Q: What does r²SCAN+rVV10 give for an isolated slab with 8 metal-atom layers built from bulk P21/c HfO2 in the (-101) orientation (O adatoms bound as peroxide, 3 per 35 Å² on each surface) (remark: not checked against measurements)?
A: The γ_surf (mean of both faces, relative to the crystal and free O2 at 0 K) is 2.4 J/m^2, the total energy referenced to the bulk monoclinic (P21/c) crystal and isolated O2 molecules at T = 0 K is 652.3 meV per cation, the energy to add oxygen from O2 to the adsorbate-free film as peroxide, per added atom (negative if downhill) is 0.404 eV, the absolute electrostatic potential energy difference between the vacuum regions on either side of the slab is 0.00 eV and the ionization potential change ΔI compared with the bare slab (bulk valence band top to vacuum level, both faces averaged) is 1.41 eV.

Q: What does r²SCAN+rVV10 give for a free-standing (101) slab of polar orthorhombic (Pca21) Hf0.5Zr0.5O2 with 8 cation layers (polar c axis, layer-by-layer Hf/Zr ordering, OH⁻ and H⁺ adsorbed on the positive and negative faces respectively, each at 1 per 37 Å²) (remark: not checked against measurements)?
A: The γ_surf (mean of both faces, relative to the crystal and free H2O at 0 K) is 1.5 J/m^2, the total energy referenced to the bulk monoclinic (P21/c) crystal and isolated H2O molecules at T = 0 K is 459.3 meV per cation, the energy of the uncleaved crystal above the bulk monoclinic phase (space group P21/c) is 38.7 meV per cation and the reaction energy relative to the bare film per pair of charges added to the surfaces, with uptake of H2O (negative if favorable) is -3.410 eV.

Task: estimate the r²SCAN+rVV10 result for a free-standing (001) film of 6 cation layers cut from tetragonal (P42/nmc) ZrO2 (indexed on a 3.6 × 3.6 × 5.2 Å cell, with 1 × (O replaced by 2 Cl) on each face per 26 Å² cell) (remark: not checked against measurements; it may have no barrier to the lower form; only metastable).
Answer: γ_surf (mean of both faces, relative to the crystal and free HCl and H2O at 0 K) 1.3 J/m^2, relative energy ΔE with the bulk m-phase (P21/c) and isolated HCl and H2O at 0 K as reference states 419.2 meV per cation, ΔE per O → 2 Cl exchange vs. the bare slab (HCl in, H2O out, negative if favorable) -0.510 eV, energy relative to the most stable structure found for this film 169 meV per cation, absolute electrostatic potential energy difference between the vacuum regions on either side of the slab 0.00 eV and ionization potential change ΔI compared with the bare slab (bulk valence band top to vacuum level, both faces averaged) 1.30 eV